Q: What does PBEsol give for Be3Zn3S4Te2 in P3m1, trigonal (remark: without LO-TO splitting)?
A: The top optical phonon is 618 cm⁻¹.

Task: estimate the PBEsol result for Cs2MgPbSe4 in I-42m, tetragonal (remark: without LO-TO splitting).
Answer: top optical phonon 266 cm⁻¹